Simulation summary

| crystal | symmetry | functional | average volume per atom [Å³ per atom] |
|---|---|---|---|
| Mo₃Ca₂O₈ | P6₃mc | DFT (r2SCAN) | 12.6 |